Calculated properties

HSE06 hybrid DFT run on zincblende GaAs (F-43m), Pd-for-Ga substitution, charge -1, spin 1, about C3v symmetry, nucleus: Ga with 4 As at 2.41 to 2.47 Å, 3.95 Å from the atom with the most spin, mean of 3 alike (remark: the ground state is unsure; sensitive to the k-mesh; the isotropic part lacks core polarization) finished: principal ⁶⁹Ga hyperfine value (smallest in size) = 25.5 MHz, principal ⁶⁹Ga hyperfine value (middle in size) = 25.5 MHz, principal ⁶⁹Ga hyperfine value (largest in size) = 31.6 MHz
HSE06 hybrid DFT run on beta-Ga₂O₃ (C2/m), complex of an Al-for-Ga substitution and a Fe-for-Ga substitution, charge 0, spin 5/2, on the Ga site with 6 O at a mean 2.00 Å and the Ga site with 6 O at a mean 2.00 Å, about C1 symmetry, nucleus: Fe with 6 O at 1.96 to 2.14 Å, part of the defect and with the most spin finished: net spin on the atom (in its Voronoi cell) = 4.310 electrons, net s spin on the atom (in its PAW sphere) = 0.013 electrons, net p spin on the atom (in its PAW sphere) = 0.021 electrons, net d spin on the atom (in its PAW sphere) = 4.237 electrons
r2SCAN meta-GGA run on amorphous indium gallium zinc oxide with an atomic ratio of In:Ga:Zn = 5:1:6, O atom (bonded to 3 In; 2.93 Å from the defect) at an O vacancy holding one H (charge +1; as H on metal; the missing O was bonded to 1 In and 2 Zn; nearest metals Zn at 1.9 Å, Zn at 2.0 Å, In at 2.3 Å, Zn at 2.8 Å and Zn at 3.1 Å) (remark: not checked against measurements; a learned potential made the glass; includes a lasting rearrangement of the glass; without the cell's charged background, about 0.2 eV higher per unit of positive charge; with the core hole its sign may differ) finished: initial-state O 1s binding-energy shift (relative to its element's mean in the defect-free film) = -0.41 eV, initial-state O 1s binding-energy shift (relative to the same atom without the defect) = -0.07 eV
HSE06 on r2SCAN+rVV10 geometries run on Mg/Mo co-doped zinc-blende GaN (25% Mg and 8.33% Mo, as fractions of cation sites), stress-free, one quasi-random Ga32Mg12Mo4N48 cell (remark: not checked against measurements) finished: highest filled level relative to the wurtzite phase's (aligned at the anions) = -0.40 eV, lowest empty level relative to the wurtzite phase's (aligned at the anions) = 0.16 eV
PBEsol ΔSCF on r2SCAN+rVV10 geometries run on HfO₂(-111) (monoclinic, hydroxylated, 2.3 terminal OH + 2.3 bridging OH + 2.3 H₂O per nm²), C atom (in C4F5; bonded to 2 C and F; C-C 1.35 to 1.43 Å, C-F 1.37 Å) of reacted hexafluorobutadiene (split into F (on Hf) and C4F5 (on O)), coverage 0.76 per nm² (remark: not checked against measurements; other products may be lower) finished: core-level C 1s binding-energy shift (relative to C bonded to 2 C and F in gaseous C4F6) = -2.71 eV
TASK run on interstitial H atom near the interface of a HfO₂ layer on Ge(001), 5.3 Å into the Ge from interface 2, the lower (001) face of Ge against HfO2, bonded to 2 Ge at charge +1, bonded to 1 Ge at charge -1 (remark: one site in one model; its depth differs with its charge; the same calculation in HSE06 missed its lab check) finished: effective correlation energy U (charge 0) = -0.46 eV
rev-vdW-DF2 run on Al(CH3CH(CH2)CH3)(hfac) adsorbed on Al/Cu-terminated η2-CuAl(001) (axes b < c < a), hfac: hexafluoroacetylacetonate (remark: this method missed its lab check) finished: formation energy (against Al(s), CH4(g), H2O(g), HF(g) and H2(g)) = 7.53 eV
HSE06 ΔSCF on r2SCAN+rVV10 geometries run on GaN(10-10), with one NH2 on each top Ga and one H on each top N, Mo atom (bonded to 2 O and 2 Cl, and to 2 N of the surface) of intact adsorbed MoO2Cl2, coverage 1.01 per nm² (remark: its lab check passed, but had no case like this; its calibration, in a metal, may not carry over; less sure, as electrons probably drifted into a level that the hole pulls down; functionals disagree widely; less sure for a transition metal in a compound) finished: core-level Mo 3d5/2 binding energy (from the vacuum level of the adsorbate-free surface, calibrated to one measured line) = 236.94 eV
rev-vdW-DF2 run on AlCl₃/NiAl(110) adsorption system (Al/Ni-terminated, 3.2 CH₂CHCH₂/nm² preadsorbed), 0.94 nm² cell (remark: this method missed its lab check on clean surfaces) finished: adsorption energy (negative if bound) = -1.89 eV, change in adsorption energy from the clean surface (positive if weaker) = -0.20 eV
LC-ωPBE-D3(BJ)/SMD//B3LYP-D4 run on the aqueous cleavage of the Si-O bond of Si(OH)3-OAs(OH)2 (a cluster model of arsenic-doped oxide) by HF2⁻ with NH4⁺, 3 further explicit waters, etchant at 1 mol/L, its parts already together, associative path (remark: this method missed its lab check; the change with temperature is unreliable) finished: log10 of the Eyring rate per bond in s⁻¹ (80 °C, 1 mol/L of preassociated etchant) = 4.3
LC-ωPBE-D3(BJ)/SMD//B3LYP-D4 run on the aqueous cleavage of the Ge-Si bond of Ge(SiH3)3-SiH3 (a cluster model of SiGe) by acid hydrolysis with H3O⁺, 3 further explicit waters, etchant at 1 mol/L, an alternative to the lowest path found, direct path with no adduct (remark: this method missed its lab check; ωB97M-V's barriers for Ge and SiGe are far above those from measured etch rates) finished: Gibbs energy barrier at 25 °C (largest rise from the reactants or any minimum reached first) = 216.3 kJ/mol
r2SCAN meta-GGA run on amorphous oxide of Ga and Zn in the atomic ratio 1:2, O atom (neighbours Zn at 1.91 Å (which has 4 O), Zn at 1.93 Å (4 O), Zn at 2.02 Å (4 O), Zn at 2.03 Å (4 O)), defect-free, quenched sample 7 (remark: not checked against measurements; a learned potential made the glass) finished: initial-state O 1s binding-energy shift (relative to its element's mean in the defect-free film) = -0.43 eV
r2SCAN+rVV10 run on NiCl₂(10-14), ligand transfer Cl* + HBr → Br* + HCl, which hands Br to a top Ni atom (originally bonded to 5 Cl), 1.44 nm² cell (remark: not checked against measurements; includes a rearrangement after desorption) finished: desorption energy of the gaseous product = -0.93 eV
ωB97M-V/SMD//B3LYP-D4 run on aqueous oxidation of the Si-As bond of SiF3-AsH2 (a cluster model of arsenic-doped silicon) by HO2⁻, 3 further explicit waters, etchant at 1 mol/L, multistep oxidation (remark: this method missed its lab check) finished: gas-phase electronic part of the Gibbs energy barrier at 25 °C = 42.2 kJ/mol, continuum solvation part of the Gibbs energy barrier at 25 °C = 13.1 kJ/mol, zero-point part of the Gibbs energy barrier at 25 °C = -6.4 kJ/mol, thermal enthalpy part of the Gibbs energy barrier at 25 °C = 0.9 kJ/mol, entropic (-TΔS) part of the Gibbs energy barrier at 25 °C = -2.4 kJ/mol
HSE06 hybrid DFT run on hawleyite (CdS), Pb-for-Cd substitution (remark: a further charge may be stable) finished: highest stable charge = 2 e, lowest stable charge = 0.00 e
r2SCAN+rVV10 run on isolated Mo adatom on Al(111) with 25% Ti in the top layer (remark: this method missed its lab check on metal adatoms; the added element's arrangement is assumed) finished: adsorption energy from the free atom (negative if bound) = -2.552 eV
PBEsol + SOC + Landauer transport run on N at the Σ9 (114)[1-10] symmetric tilt grain boundary in fcc Ir, interstitial, 3.19 solute atoms per nm² (remark: the same calculation in r2SCAN missed its lab check on pure metals' clean boundaries; a lower structure may exist; may not be converged) finished: specific resistance added to the clean boundary's = 0.057 fΩ m², specific resistance = 0.641 fΩ m², mean electron reflection probability = 55.5 %, Landauer conductance per area = 0.8665 ×10¹⁵ S/m²
RPBE on rescaled r2SCAN geometries run on Ti (P6₃/mmc), self-supporting film (orientation (0001), thickness 0.46 nm), 2 atomic layers finished: density of states at the Fermi level = 0.941 states/(eV atom)
r2SCAN on HSE06 geometries run on ordered Hf₀.₅Zr₀.₅O₂ (Pc), complex of a Mg-for-Hf substitution and a Ta-for-Hf substitution, polar orthorhombic phase, Hf and Zr in alternate (001) planes, charge 0, spin 1/2, about C1 symmetry, nucleus: O with 1 Hf at 2.06 Å and 2 Zr at 2.06 to 2.17 Å, 2.82 Å from the atom with the most spin (remark: in a test radical the isotropic part was over 25% off the all-electron value) finished: isotropic ¹⁷O hyperfine coupling a = -5.77 MHz, axial ¹⁷O hyperfine coupling b (A∥ = a + 2b) = -4.48 MHz
r2SCAN+rVV10 run on Ni_6/ZnO(10-10) (wurtzite, bare surface), lowest form found, unreacted with the surface (remark: this method missed its lab check; the intact adatom is only metastable) finished: binding energy per atom against isolated adatoms (positive if bound) = 0.89 eV, energy to detach one atom as an isolated adatom = 1.06 eV
r2SCAN with HSE06 band edges run on ordered Ga₀.₇₅Al₀.₂₅P (P-43m), W in an interstitial position, an ordered alloy (remark: a lower state may be missing; such peaks were too low in GaN) finished: emission peak if radiative (electron capture at charge +1) = 1.05 eV
LAK on r2SCAN geometries run on amorphous oxide of Ga and Zn in the atomic ratio 1:5, O atom (bonded to 1 Ga and 3 Zn; 3.38 Å from the defect) at an O vacancy (charge 0; the missing O was bonded to 1 Ga and 3 Zn; nearest metals Ga at 1.5 Å, Zn at 1.6 Å, Zn at 2.7 Å, Zn at 2.8 Å and Zn at 3.1 Å) (remark: such values missed their lab check; a learned potential made the glass; the sign means little, as η is near 1) finished: quadrupole coupling C_Q of ¹⁷O = 3.95 MHz
DLPNO-CCSD(T)/CBS//B3LYP-D4 plus ωB97M-V/SMD solvation run on Si–Si cleavage through NH₃-assisted water attack on SiH(OH)₂-SiH₃ (a molecular model of silicon) in aqueous solution, 3 further explicit waters, etchant at 1 mol/L, associative path (remark: this method missed its lab check) finished: Gibbs energy of the product complex relative to the separated reactants (25 °C) = -95.4 kJ/mol
HSE06 on r2SCAN geometries run on amorphous oxide of In and Zn in the atomic ratio 5:1, In atom (bonded to 5 O; 3.97 Å from the defect) (the higher in coupling of 2 such) at an O vacancy holding one H (charge +1; as H on metal; the missing O was bonded to 3 In and 1 Zn; nearest metals In at 1.8 Å, In at 2.0 Å, Zn at 2.2 Å, In at 2.4 Å and In at 3.4 Å) (remark: such values missed their lab check, which had only other elements; a learned potential made the glass; includes a lasting rearrangement of the glass) finished: quadrupole coupling C_Q of ¹¹⁵In = 223 MHz